B6Ba2MgO12 in No. 148, external pressure of 1.5 GPa / HSE06@PBE / calculated smallest direct gap 7.442 eV
F6FeKTl2 in No. 225 / PBE+U / largest spin moment on one atom 4.420 μB